Calculated properties

- InRbCs2F6 (R-3, no. 148): GGA-PBEsol (remark: doubtful: the cell is unstable against strain in DFT) elastic constant C11 36.69 GPa, elastic constant C12 37.43 GPa, elastic constant C13 23.69 GPa, elastic constant C33 41.89 GPa, elastic constant C44 -3.00 GPa
- SnCaN2 (I-42d, no. 122): GGA-PBEsol (remark: doubtful: the cell is unstable against strain in DFT) elastic constant C11 239.7 GPa, elastic constant C12 69.34 GPa, elastic constant C13 80.89 GPa, elastic constant C33 68.40 GPa, elastic constant C44 58.39 GPa
- MgTaZn (P4/nmm): MACE-MPA-0 (machine-learned potential) elastic constant C11 149.9 GPa, elastic constant C12 47.17 GPa, elastic constant C13 58.83 GPa, elastic constant C33 103.5 GPa, elastic constant C44 18.22 GPa
- TiNiCuAl (F-43m): EAM (force field) elastic constant C11 91.85 GPa, elastic constant C12 95.47 GPa, elastic constant C44 64.12 GPa